First-principles data

Within rSCAN, Cd3PClI2 (Pm) (remark: doubtful: it includes the strain energy of another functional's geometry) is found to have an E_f of -0.7 eV per atom.

Within HSE, Rh₃Pt₃Au₂Zn₄ (No. 139) (uniaxial [001] strain of -0.8%) is found to have a density of states within about 0.4 eV of the Fermi energy of 0.447 states/eV per atom, an energy relative to the unstrained structure of 0.294 meV/atom and a uniaxial stress (+ tensile, − compressive) of -0.439 GPa.